DFT results

[r2SCAN+SOC] silver arsenide (AgAs2) (P21/c, No. 14), Au_Ag, 1 out of 8: ΔE_sub = 0.06 eV
[hybrid DFT (HSE06)] Cd2Zn2S3Se (Fmm2, No. 42), Te_S (site 2 of 2), 1 out of 12 (remark: doubtful: it includes the strain energy of another functional's geometry): ΔE_sub = 0.86 eV
[r2SCAN+D3(BJ)] In3GaAl4P8 (P3m1), Ge substituting for Al (site 2 of 4), 1 in 12: ΔE_sub = 2.08 eV
[r2SCAN+D4] Zn2SiO4 (I-42d), B substituting for Zn, 1 in 12 (remark: doubtful): ΔE_sub = 1.71 eV